{"formula": "a-Al2O3 (7.2 OH/nm²)", "case": "reaction O-H* + AlMe2(OiPr) → O-AlMe(OiPr)* + CH4 (AlMe2(OiPr) = isopropoxodimethylaluminium) at a full inhibitor layer of acetic acid (bound by AcOH + OH* → C2H3O2* + H2O; 5.4 per nm²), less one molecule per cell,, simulation cell cross-section 1.11 nm²", "xc": "optB88-vdW//r2SCAN+rVV10", "remark": "not checked against measurements; one patch of a glass that a learned potential made; the reference layer relaxed to a lower form; the slab has a lower form", "TS energy relative to separated reactants [eV]": -0.19, "barrier height measured from the adsorbed state [eV]": 1.50, "inhibitor-induced shift in transition-state energy (inhibited minus uninhibited surface, each at its best site) [eV]": 1.63, "reaction energy from the separated reactants to the adsorbed products [eV]": -0.91, "energy of the separated products relative to the separated reactants [eV]": -1.15}
{"formula": "bare Mo(110)", "case": "reaction BuCN → C5H8N* + H* (by C-H scission; BuCN = pentanenitrile), 1.12 nm² cell", "xc": "r2SCAN+rVV10", "remark": "this method missed its lab check on barriers", "barrier height measured from the adsorbed state [eV]": 0.79, "TS energy relative to separated reactants [eV]": -2.96}
{"formula": "the aqueous equilibrium [RuF(OH)(H2O)4]²⁺ + HF ⇌ [RuF2(H2O)4]²⁺ + H2O", "xc": "ωB97M-V/SMD//B3LYP-D4 with no outer waters", "remark": "not checked against measurements, and ωB97M-V/SMD's mean absolute error on binding constants is 8.1 log units", "log K_eq at 25 °C": 0.6, "Δ_rG⦵(25 °C) [kJ mol⁻¹]": -3.3}
{"formula": "BiSbTe3", "sg": "No. 10", "case": "tantalum-on-bismuth substitution, chemically ordered alloy", "xc": "HSE06", "remark": "an unsure finite-size correction; spin-orbit coupling matters here, and is left out; less sure for a partly filled d or f shell; a charge may not be stable; this method missed its lab check", "(2+/+) CTL above the VBM [eV]": 0.40, "(2+/+) CTL below the CBM [eV]": 0.22, "(+/0) CTL above the VBM [eV]": 0.49, "(+/0) CTL below the CBM [eV]": 0.13}
{"formula": "aqueous Si(SiH3)3–Br + F⁻ reaction (Si–Br scission, cluster model of Si after halogen etching)", "case": "1 M etchant, 3 more waters treated explicitly, associative channel", "xc": "r2SCAN-D4/SMD//B3LYP-D4", "remark": "this method missed its lab check; no saddle was found, so a constrained structure stands in for it; in ωB97M-V/SMD it lies below a neighboring minimum, so is no barrier from that side", "first transition-state free energy referenced to the reactants at infinite separation (silicon–fluorine bond formation, 25 °C) [kJ mol⁻¹]": 36.3}
{"formula": "a single Mo adatom on Co(0001) with a quarter monolayer of N", "xc": "r2SCAN+rVV10", "remark": "not checked against measurements; a lower site may have been missed; the adatom is metastable, as it's lower once it enters or rearranges the surface; it may sink or react before it hops; the added element's arrangement is assumed", "lowest hopping diffusion barrier [eV]": 0.534}
{"formula": "bare TiN(100)", "case": "reaction Ru(PhEt)(Et-chd) → Ru(PhEt)* + Et-chd* (Ru(PhEt)(Et-chd) = (1-ethyl-1,4-cyclohexadiene)(ethylbenzene)ruthenium) at a full inhibitor layer of 3-hexyne (bound by hexyne → C6H9* + ½ H2; 2.8 per nm²), less one molecule per cell,, 1.78 nm² cell, gas at 10 Pa", "xc": "transition-state theory on rev-vdW-DF2//r2SCAN+rVV10", "remark": "not checked against measurements; a by-product's leaving isn't counted; a spectator ligand has slipped on or left its metal; from a constrained structure, not a true saddle; with estimated vibrations", "log₁₀ of the net reaction rate per surface site (s⁻¹) at 150 °C, side reactions ignored": -19.6, "log₁₀ of the net reaction rate per surface site (s⁻¹) at 250 °C, side reactions ignored": -16.1, "log₁₀ of the net reaction rate per surface site (s⁻¹) at 350 °C, side reactions ignored": -13.7}
{"formula": "gaseous LaH2(NH2)", "case": "name: amidodihydridolanthanum", "xc": "binary-encounter-Bethe (BEB) theory on Hartree-Fock orbitals with an ωB97M-V threshold", "remark": "not checked against measurements; Hartree-Fock's electronic state may differ from DFT's", "peak total electron-impact ionisation cross-section [Å²]": 9.78, "energy of the electron-impact ionisation cross-section maximum [eV]": 62}
{"formula": "gas-phase reaction AlH2(OtBu) → AlH + tBuOH", "xc": "ωB97M(2)//PBE0-D3(BJ)", "remark": "not checked against measurements", "reaction enthalpy ΔH_r at T = 298 K [kJ mol⁻¹]": 249.0}
{"formula": "α-quartz silica", "sg": "No. 154", "case": "arsenic-on-oxygen substitution, net magnetization 1 μB (q = 0), 0 μB (q = -1)", "xc": "r2SCAN", "remark": "a lower state was found; such values missed their lab check", "emission FWHM at 0 K for electron capture in charge state 0 [eV]": 0.60, "spectral width of the emission at T = 0 K (h⁺ capture, initial q = -1) [eV]": 0.60}
{"formula": "reaction Ta(OH)2(g) + e⁻ → Ta(OH)⁺(g) + OH(g) + 2e⁻", "xc": "r2SCAN-D4//ωB97X-D3(BJ)", "remark": "not checked against measurements; a ground state's spin is unsure", "0 K thermochemical threshold energy [eV]": 12.61}
{"formula": "aqueous cleavage of the Si-Si bond of Si(OH)-Si under the dimer of a nine-atom cage cut from Si(100) and capped with H (a cluster model of silicon) by water", "case": "pure water, 3 explicit water molecules added, direct reaction, no adduct formed", "xc": "LC-ωPBE-D3(BJ)/SMD//B3LYP-D4", "remark": "this method missed its lab check", "ΔG of the reactant complex vs. separated reactants (25 °C) [kJ mol⁻¹]": 11.7, "relative Gibbs free energy of transition state 1 at 25 °C (Si–O bond making, Si–Si bond breaking and H transfer, separated reactants = 0) [kJ mol⁻¹]": 106.1, "ΔG of the intermediate vs. separated reactants (bond broken, new group bound to the center, 25 °C) [kJ mol⁻¹]": 96.6, "Gibbs free energy change from the isolated reactants to the second transition state (involving 2 H transfers) at 25 °C [kJ mol⁻¹]": 94.8, "free energy of the product complex with respect to the isolated reactants at 25 °C [kJ mol⁻¹]": -66.4}